DFT results

| crystal | case | method | Ru-O bond length in the transition state (breaking bond) [Å] | ν‡ (magnitude of the imaginary frequency, fixed slab) [cm-1] | total net Bader charge of the adsorbed species in the TS geometry [e] | ZPVE correction to the forward barrier height [eV] |
|---|---|---|---|---|---|---|
| reaction Ru(acac)* → Ru* + acac* on Ru(0001) | acac: acetylacetonate | rev-vdW-DF2 | 2.18 | 147 | -0.68 | -0.08 |